First-principles data

K3Na2HgF9 (P-3m1, no. 164) | DFT-r2SCAN | principal component of the electric field gradient at the mercury site -3.75 ×10²¹ V/m² | Hg quadrupolar asymmetry parameter η_Q 0.00
NaSmSe2 (R-3m, no. 166), native samarium interstitial (Sm_{i}), growth conditions most conducive to defect formation | r2SCAN+rVV10 with HSE06 band edges (remark: further charges may be stable) | defect formation energy with E_F halfway between the VBM and CBM -0.29 eV
Sr2IrSbN (P4/mmm, no. 123) | r2SCAN+rVV10 | magnitude of the Ir quadrupole coupling constant 1203 MHz | Ir NQR frequency ν_NQR (highest line) 602 MHz
W2TeSeS2 (P3m1) | r2SCAN+rVV10 | density of states at the Fermi energy including spin-orbit interaction 0.06 per eV per atom
tetragonal rutile stannic oxide, substitutional antimony impurity at the tin site (SbSn), growth conditions most conducive to defect formation | r2SCAN with HSE06 band edges (remark: further charges may be stable) | defect formation energy with E_F halfway between the VBM and CBM -1.37 eV
SrIrTeO6 (P-31c) | DFT-r2SCAN | Ir spin moment magnitude (with SOC) 0.36 μB
MnFeN2 (R3m, no. 160) | r2SCAN + SOC | μ_orb of Mn (spins ∥ b) -0.012 μB | μ_orb of Fe (spins ∥ b) 0.022 μB | Mn orbital magnetic moment (spin quantization axis along [1 0.50 −0.22]) -0.010 μB | Fe orbital magnetic moment (spin quantization axis along [1 0.50 −0.22]) 0.024 μB
Hf2NiIr (P2_1/m, no. 11) | DFT-r2SCAN | magnitude of the Ir quadrupole coupling constant 494 MHz | Ir NQR frequency ν_NQR (highest line) 247 MHz
SrAuF6 (P-1, no. 2) | DFT-r2SCAN | magnitude of the Au quadrupole coupling constant 295 MHz | Au NQR frequency ν_NQR (highest line) 148 MHz
Ag8Te3Se (P1, no. 1), mobile holes (h⁺) | r2SCAN + SOC (remark: The undoped crystal's own electrons and holes change the coefficient by 10 μV/K or more up to 10¹⁹ per cm³ at 600 K and up to 10²⁰ at 900 K, and the second set's often at heavier doping and lower temperature too. Those values, of which some even have their sign reversed, hang on the gap, and on giving electrons and holes the same relaxation time. r2SCAN usually makes a gap too narrow. HSE06 gives these bands a gap of 0.56 eV) | peak relaxation-time-normalized power factor at 900 K 29 ×10¹⁰ W/(m K² s)
RuRh3Pt4 (C2/m) | DFT-r2SCAN | Ru quadrupolar asymmetry parameter η_Q 0.25
potassium uranate (K2UO4) (I4/mmm, no. 139), substitutional niobium impurity at the uranium site (NbU), growth conditions most conducive to defect formation | r2SCAN with HSE06 band edges | defect formation energy with E_F halfway between the VBM and CBM 0.98 eV
tetragonal magnesium germanium arsenide (101) on top of tetragonal silver indium sulfide (101), lattice match 2 | r2SCAN+rVV10 | interfacial work of separation 0.88 J m⁻² | interface dipole -0.80 eV
Ca2Bi2Se5 (P-3m1, no. 164) | r2SCAN + SOC (remark: The undoped crystal's own electrons and holes change the coefficient by 10 μV/K or more up to 10¹⁸ per cm³ at 600 K and up to 10¹⁹ at 900 K, and the second set's often at heavier doping and lower temperature too. Those values, of which some even have their sign reversed, hang on the gap, and on giving electrons and holes the same relaxation time. r2SCAN usually makes a gap too narrow. HSE06 gives these bands a gap of 0.72 eV) | Seebeck coefficient along c at zero doping and T = 900 K -152 uV/K
BaIrGe2 (Cmcm, no. 63), 193Ir Mössbauer effect | DFT-r2SCAN | ΔE_Q(Ir) -1.14 mm/s | principal component of the electric field gradient at the iridium site -6.51 ×10²¹ V/m² | Ir quadrupolar asymmetry parameter η_Q 0.92
K2AuPuO6 (I4/mmm, no. 139) | r2SCAN+U | magnitude of the Au quadrupole coupling constant 37.9 MHz | Au NQR frequency ν_NQR (highest line) 19.0 MHz
Ba6SrZr(BO3)6 (R-3, no. 148), substitutional lanthanum impurity at the barium site (LaBa), growth conditions most conducive to defect formation | r2SCAN with HSE06 band edges | defect formation energy with E_F halfway between the VBM and CBM -0.30 eV
La2RhIr3Si4 (P-4m2, no. 115) | DFT-r2SCAN | principal component of the electric field gradient at the rhodium site 1.83 ×10²¹ V/m²
MgNiIr2B (P4/mmm, no. 123), 193Ir Mössbauer effect | DFT-r2SCAN | ΔE_Q(Ir) 3.96 mm/s | principal component of the electric field gradient at the iridium site 22.6 ×10²¹ V/m² | Ir quadrupolar asymmetry parameter η_Q 0.94
BaZn2(AsO4)2 (P2_1/c, no. 14), substitutional fluorine impurity at the oxygen site (FO), 4e site at (0.44, 0.64, 0.62), most favorable growth conditions for the defect | r2SCAN with HSE06 band edges | defect formation energy with E_F halfway between the VBM and CBM 0.75 eV
BaSr2Au (R3m) | DFT-r2SCAN | principal component of the electric field gradient at the gold site 0.85 ×10²¹ V/m² | Au quadrupolar asymmetry parameter η_Q 0.00
MgGa2GeN4 (I-42m, no. 121) | DFT-r2SCAN (remark: signs depend on the cell's orientation) | electro-optical coefficient r41 0.07 pm/V | electro-optical coefficient r63 0.02 pm/V
Sc4Te5S (C2/m), holes | r2SCAN + SOC (remark: The undoped crystal's own electrons and holes change the coefficient by 10 μV/K or more up to 10²¹ per cm³ at 300 K, up to 10²¹ at 600 K and up to 10²¹ at 900 K, and the second set's often at heavier doping and lower temperature too. Those values, of which some even have their sign reversed, hang on the overlap, and on giving electrons and holes the same relaxation time. r2SCAN can close a real gap) | Seebeck coefficient α for a doping density of 1e+18/cm³ at 600 K 4 uV/K | Seebeck coefficient α for a doping density of 1e+19/cm³ at 600 K 4 uV/K | Seebeck coefficient α for a doping density of 1e+20/cm³ at 600 K 7 uV/K
CaScMgPt2 (I-4m2, no. 119) | DFT-r2SCAN | principal component of the electric field gradient at the platinum site -23.4 ×10²¹ V/m² | Pt quadrupolar asymmetry parameter η_Q 0.66
cubic TiIr3(100) on top of tetragonal tantalum arsenide (001) | r2SCAN+rVV10 | interfacial work of separation 3.62 J m⁻² | junction contact potential 0.81 eV
Y2Au4Ga5 (Fmmm, no. 69) | DFT-r2SCAN | principal component of the electric field gradient at the gold site -8.23 ×10²¹ V/m² | Au quadrupolar asymmetry parameter η_Q 0.54 | magnitude of the Au quadrupole coupling constant 109 MHz | Au NQR frequency ν_NQR (highest line) 57.0 MHz
barium antimonate (BaSb2O6) (P-31m, no. 162), substitutional molybdenum impurity at the antimony site (MoSb) | DFT-HSE06 | acceptor level (0/−1) above E_v 4.39 eV | acceptor level (0/−1) below E_c 0.44 eV
BaPdO3 (P6_3cm, no. 185) | DFT-r2SCAN | dimensionless Fröhlich coupling strength for electrons 3.41 | binding energy of the electron polaron 125 meV | electron effective mass including polaronic renormalisation 4.1 m_e
titanium pyroarsenate (TiAs2O7) (C2/c, no. 15), substitutional molybdenum impurity at the arsenic site (MoAs), growth conditions most conducive to defect formation | r2SCAN with HSE06 band edges (remark: further charges may be stable) | defect formation energy with E_F halfway between the VBM and CBM -0.23 eV
Rb6AlSb3 (P2_1/m, no. 11), mobile holes (h⁺) | HSE06 + SOC | Seebeck coefficient α for a doping density of 1e+21/cm³ at room temperature 15 uV/K
Mn4NiIrAl2 (P-4m2, no. 115) | r2SCAN + SOC | Ni orbital moment for magnetization along the c axis 0.018 μB | Ir orbital moment for magnetization along the c axis 0.007 μB | local orbital moment on Ni for spin quantisation along the a axis 0.019 μB | local orbital moment on Ir for spin quantisation along the a axis 0.008 μB
strontium(111) bonded to dimolybdenum carbide (101) | r2SCAN+rVV10 | interfacial work of separation 2.10 J m⁻² | effective work of adhesion min(W_sep, 2γ_metal) 0.86 J m⁻² | contact angle 0 deg